Computed values

Calculations on the band of the torsion of OH bonded to Si (one mode per cell) at the reacting site after the step O-H* + HfCp(NMe2)3 → O-Hf(C5H5)(NMe2)2* + HNMe2 on α-cristobalite SiO2(101) with a single-silanol density of 4.9 nm⁻² (1.6 nm² per periodic cell) with rev-vdW-DF2 (remark: not checked against measurements; the product may have lower forms) yield an infrared intensity (per cell, field normal to the surface) of 1.8 km/mol.
With r²SCAN ΔSCF on r²SCAN+rVV10 geometries, we obtain for a Cl atom (in Cl3Ta; bonded to Ta, and to Ni of the surface; one of 2 alike) of reacted TaCl5 (split into Cl3Ta (on Ni and Si) and 2 × Cl (on Si)) on clean NiSi(010) (Pnma setting, b the shortest axis) (coverage = 0.89/nm2) (remark: its lab check passed, but had no case like this; the thin slab distorts; the surface is metastable, as it has a lower form; other products may be lower) a core-level Cl 2p3/2 binding energy (from the Fermi level, calibrated to one measured line) of 199.24 eV.
With dielectric-dependent range-separated hybrid r²SCAN, we obtain for As on S's site in free-standing monolayer 1T-PtS2 a highest stable charge of 1 e and a lowest stable charge of -1 e.
Calculations on an O atom (bonded to 2 In and 2 Zn; 2.48 Å from the defect) at an O vacancy (charge +2; the missing O was bonded to 3 In; nearest metals In at 2.5 Å, In at 2.5 Å, In at 2.5 Å, In at 3.3 Å and Zn at 3.4 Å) in amorphous In-Ga-Zn oxide (In:Ga:Zn = 2:1:2) with r2SCAN meta-GGA (remark: such values missed their lab check; a learned potential made the glass; includes a lasting rearrangement of the glass) yield a quadrupole coupling C_Q of ¹⁷O of -1.66 MHz and a field-gradient asymmetry η of 0.62.
With r²SCAN on HSE06 geometries, we obtain for O on N's site next to a vacancy of Si in Si2N2O (Cmc21) (charge 0, spin 1/2, about C1 symmetry, nucleus: Si with 2 O at 1.66 to 1.78 Å and 3 N at 1.81 to 1.94 Å, part of the defect, 1.93 Å from the atom with the most spin) (remark: the isotropic part lacks core polarization) an isotropic ²⁹Si hyperfine coupling a of 13.2 MHz and an axial ²⁹Si hyperfine coupling b (A∥ = a + 2b) of -0.92 MHz.
Calculations on an O atom (bonded to 1 In, 1 Ga and 1 Zn; 2.11 Å from the defect) at interstitial H (charge +1; as a hydroxyl; nearest metals Ga at 2.4 Å, Zn at 2.4 Å, Zn at 2.6 Å, Zn at 2.9 Å and Zn at 3.2 Å) in a-InGaZnO4 obtained at a quenching rate of 270 K ps⁻¹ with HSE06 on r²SCAN geometries (remark: such values missed their lab check; a learned potential made the glass) yield a quadrupole coupling C_Q of ¹⁷O of -4.01 MHz.
With RPBE-D3//r²SCAN+rVV10, we obtain for NH on amorphous HfO2 with 6.7 OH/nm² (coverage 0.84 × 10¹⁴ cm⁻², molecular state) (remark: not checked against measurements; one small patch, and a learned potential made the glass; a bond of the surface opens) an adsorption energy (negative if bound) of -1.99 eV.
Calculations on Pca2₁ Hf0.5Zr0.5O2 with 6.25% Gd on cation sites, compensated by vacancies on 1.56% of O sites ((001)-oriented film at +2% biaxial strain, single Hf15Zr15Gd2O63 special quasirandom structure) with r²SCAN+rVV10 yield an effective coordination number of O of 3.3 and a mean bond length of O of 2.152 Å.
Calculations on antisite aluminum on the rhenium sublattice in Re2Al (#139) with r²SCAN + dilute-defect thermodynamics (remark: not checked against measurements) yield an effective formation energy at low temperature (stoichiometric crystal) of 1.37 eV.
Calculations on an isolated Ar⁰–Zn⁰ atom pair (lowest electronic state found, relative to the separated-atom limit) with scalar-relativistic LDA (remark: not checked against measurements) yield an interaction energy (1.8 Å apart) of 3.539 eV, an interaction energy (2 Å apart) of 1.815 eV, an interaction energy (2.2 Å apart) of 0.938 eV, an interaction energy (2.4 Å apart) of 0.466 eV, an interaction energy (2.6 Å apart) of 0.208 eV and an interaction energy (2.8 Å apart) of 0.070 eV.
Calculations on the gas-phase reaction Si(NHiPr)(OMe)3 → Si(OMe)3 + NHiPr with PBE0-D3(BJ) yield a Si-N distance to the leaving ligand in the reactant of 1.693 Å, a total Wiberg-Mayer bond order to the leaving ligand of 0.86, a relaxed force constant of the bond that breaks of 460 N/m, a Bader charge on the leaving ligand in the reactant of -0.76 e and an electronic dissociation energy to unrelaxed fragments of 464 kJ/mol.
With binary-encounter-Bethe (BEB) theory on Hartree-Fock orbitals with an ωB97M-V threshold, we obtain for gaseous TiOBr (name: bromooxotitanium) (remark: not checked against measurements; its ionization threshold is unsure; Hartree-Fock's electronic state may differ from DFT's) an electron-impact ionization rate coefficient (Maxwellian electrons, kT = 2 eV) of 3.4e-16 m³/s, an electron-impact ionization rate coefficient (Maxwellian electrons, kT = 3 eV) of 2.6e-15 m³/s, an electron-impact ionization rate coefficient (Maxwellian electrons, kT = 5 eV) of 1.5e-14 m³/s and an electron-impact ionization rate coefficient (Maxwellian electrons, kT = 10 eV) of 7.2e-14 m³/s.
With TASK, we obtain for an O vacancy with added N near the interface of amorphous HfO2 on monolayer WSe2 (2.0 Å into the amorphous HfO2 from interface 1) (remark: one site in one model; shallow levels aren't counted) a stable charge across the gap of monolayer WSe2 of -1 e.
Calculations on the initial uptake of MoCl5 after the inhibitor imidazole (100 Pa; a full layer wherever it stays) on bare Mo(110) vs. a-SiO2 (4.1 OH/nm²) (P_prec = 10 Pa) with transition-state theory on optB88-vdW//r²SCAN+rVV10 (no better than guessing on published processes) (remark: r2SCAN+rVV10 missed its lab check on sticking probabilities; first steps on ideal surfaces, not a film's selectivity; one patch of a glass that a learned potential made; the slab has a lower form; this approach missed its lab check on selectivity; uptake on Mo(110) may be too high; uptake on SiO2 may be too low) yield a log10 of the uptake rate on Mo(110) over that on SiO2 (250 °C) of 0.0, a log10 of the uptake rate on Mo(110) over that on SiO2 (400 °C) of 0.4 and a log10 of the uptake rate on Mo(110) over that on SiO2 (550 °C) of 1.0.
With ωB97M(2)//PBE0-D3(BJ), we obtain for the gas-phase reaction [Ag(iPr-fmd)]2 → 2 Ag(iPr-fmd) (iPr-fmd: N,N'-diisopropylformamidinato) (remark: not checked against measurements) a dissociation enthalpy at 298 K of 366.5 kJ/mol.
Calculations on interstitial Nb in diamond cubic Si (Fd-3m) (in its lowest form at each charge) with DD-r²SCAN yield an isotropic principal value of the elastic dipole (positive if it expands the crystal) (charge +2, Fermi level at the valence band top) of 7.7 eV.
Calculations on an yttrium-on-silicon substitution in 4H-SiC (4H polytype, quasicubic silicon site, -1 charge state, without phonon-electron scattering, orientational average) with HSE06 (partly with r²SCAN force constants) + T-matrix and Boltzmann transport (remark: the same calculation in r2SCAN missed its lab check on dopants that give free carriers; the defect's scattering is probably a little low; from a small supercell, whose images affect the defect strongly) yield a threshold defect concentration (lowering the lattice thermal conductivity at 300 K by 10%) of 1.1e+18 cm⁻³ and a threshold defect concentration (lowering the lattice thermal conductivity at 300 K by 50%) of 3.6e+19 cm⁻³.
With DD-PBE0 on HSE06 geometries, we obtain for a vacancy–magnesium defect pair (Va_O–Mg_Al) in α-Al2O3 (charge 0, spin 1/2, about C1 symmetry, nucleus: O with 4 Al at 1.88 to 1.96 Å, 4.2 Å from the atom with the most spin) an isotropic ¹⁷O hyperfine coupling a of -28.2 MHz, an axial ¹⁷O hyperfine coupling b (A∥ = a + 2b) of -4.90 MHz, a quadrupole coupling eQVzz/h of ¹⁷O of 2.75 MHz and a net spin on the atom (in its Voronoi cell) of 0.038 electrons.
With optB88-vdW//rev-vdW-DF2, we obtain for Al(C2H5)Cl2 on the Al/Ir-terminated (110) surface of IrAl (remark: the same calculation in rev-vdW-DF2 missed its lab check) an adsorption energy (negative if bound) of -2.06 eV and a formation energy (against Al(s), CH4(g), HCl(g) and H2(g)) of -3.07 eV.
Calculations on the aqueous cleavage of the Si-N bond of Si(CH2SiH3)(OH)2-NHSiH3 (a cluster model of SiCN) by water (3 further explicit waters, in pure water, an alternative to the lowest path found, associative path) with PBE0-D3(BJ)/SMD//B3LYP-D4 (remark: this method missed its lab check; ωB97M-V's Si-N barriers are far below those from measured etch rates) yield a Gibbs energy barrier at 25 °C (largest rise from the reactants or any minimum reached first) of 94.3 kJ/mol.
With PBE0-D3(BJ)//ωB97X-D3(BJ), we obtain for gaseous CH2Br2 (name: dibromomethane) a vertical ionization energy of 10.18 eV.
Calculations on the complexation equilibrium [CrCl(H2O)5]²⁺ + Cl⁻ ⇌ [CrCl2(H2O)4]⁺ + H2O in water with LC-ωPBE-D3(BJ)/SMD//B3LYP-D4 with no outer waters (remark: the same calculation in ωB97M-V/SMD missed its lab check; the method's mean absolute error on like measurements is 8.8 log units) yield a log10 of the binding constant at 25 °C of 10.8.
With ωB97M-V//ωB97X-D3(BJ), we obtain for the splitting of a free SiF3(NCO) molecule into neutral SiF2(NCO) and F fragments (remark: not checked against measurements) a bond dissociation energy at 0 K of 7.03 eV.
Calculations on a slab model of the tetragonal ZrO2 (001) surface (P42/nmc, free-standing, 5 cation layers) (hkl relative to a 3.6 Å × 3.6 Å × 5.2 Å cell, unpassivated) with one-shot HSE06 on r²SCAN+rVV10 orbitals and geometries (remark: not checked against measurements; the k-mesh can miss a band edge) yield an ionisation energy (mean of both faces) of 8.37 eV, an electron affinity (mean of both faces) of 3.24 eV and a theoretical band gap (counting any surface states) of 5.14 eV.
Calculations on the gas-phase reaction WF5(OSiMe3) → WF5 + OSiMe3 with a collision-limit estimate on r²SCAN-D4//PBE0-D3(BJ) (remark: not checked against measurements) yield a log10 of an upper bound on the high-pressure rate constant in s⁻¹ (200 °C) of -31.6, a log10 of an upper bound on the high-pressure rate constant in s⁻¹ (300 °C) of -22.7 and a log10 of an upper bound on the high-pressure rate constant in s⁻¹ (400 °C) of -16.4.
Calculations on the gas-phase reaction cyclo[C(CCH2)CHCHCHCH] → cyclo[C(CCH)CHCHCHCH] + H with ωB97M-V//PBE0-D3(BJ) yield a reaction enthalpy at 298 K of 343.5 kJ/mol.
With r2SCAN meta-GGA, we obtain for a vacancy–magnesium defect pair (Va_Ga–Mg_Ga) in wurtzite GaN (in the most stable geometry along its diffusion pathway) (remark: the pair may not be bound; a rival form or path lies close; not checked against measurements) a lowest principal value of the elastic dipole (positive if it expands the crystal) (charge -4, Fermi level at the valence band top) of 7.5 eV, a middle principal value of the elastic dipole (positive if it expands the crystal) (charge -4, Fermi level at the valence band top) of 7.9 eV and a highest principal value of the elastic dipole (positive if it expands the crystal) (charge -4, Fermi level at the valence band top) of 16.2 eV.
With r2SCAN meta-GGA, we obtain for the nitrogen-on-oxygen substitutional defect in amorphous indium-gallium-zinc oxide (In:Ga:Zn molar ratio of 10:1:1) (O site originally coordinated by four In atoms at 2.09, 2.15, 2.26 and 2.42 Å) (remark: a learned potential made the glass; not checked against measurements, and a related check on crystals missed; the RPA puts such levels lower in energy; one site in one model; includes a lasting rearrangement of the glass) a transition level below conduction band (+1/-1) of 0.39 eV.
With RPBE//rev-vdW-DF2, we obtain for the MoO(NH3)Cl(ad) → MoO(HCl)(NH2)(ad) step on the Mo/N termination of β-Mo2N(001) (remark: this method puts whole depositions too far uphill) a reaction energy (each species adsorbed separately) of 2.17 eV.
With GGA-PBEsol, we obtain for a 2-atom Al cluster on single-layer hexagonal BN (most stable structure located, not reacted with the substrate) (remark: the same calculation in r2SCAN+rVV10 missed its lab check) a binding energy per atom against isolated adatoms (positive if bound) of 0.77 eV, an energy to detach one atom as an isolated adatom of 1.54 eV, an energy per atom relative to the bulk metal of 2.68 eV and a binding energy per atom against free atoms (positive if bound) of 1.12 eV.
With rev-vdW-DF2, we obtain for the reaction SiCl3CH2CHCH2* → SiCl2CH2CHCH2* + Cl* on Si-terminated CoSi2(111) a Si-Cl distance in the transition state (breaking bond) of 2.34 Å, a magnitude of the transition state's imaginary frequency (rigid slab) of 121 cm-1, a net Bader charge on the adsorbate in the transition state of -1.41 e and a zero-point correction to the forward barrier of -0.02 eV.
With rev-vdW-DF2//r²SCAN+rVV10, we obtain for the reaction AlMe2(OiPr) → AlMe2* + OiPr* (AlMe2(OiPr) = isopropoxodimethylaluminium) on bare TiN(100) surface (in-plane cell area 1.16 nm²) (remark: not checked against measurements; a structure isn't fully relaxed) a reaction energy (from the separated reactants to the adsorbed products) of -1.01 eV.